| Compound | Space group | Method | Maximum ρλ over the transport axes [×10⁻¹⁶ Ω m²] |
|---|---|---|---|
| hexagonal MgCuSn | P-62m, hexagonal | r2SCAN | 19.3 |